First-principles data

Task: estimate the r2SCAN result for a substitutional arsenic dopant at the amorphous-Ti0.50Si0.50-on-Si contact (wide sample 1, atomic layer 2, Si site 7, neighbouring atoms: 2 Ti and 4 Si).
Answer: volume added by the dopant 4.15 Å³, energy left once the dopant is taken out -0.00024 eV and volume change left once the dopant is taken out, in size 0.099 Å³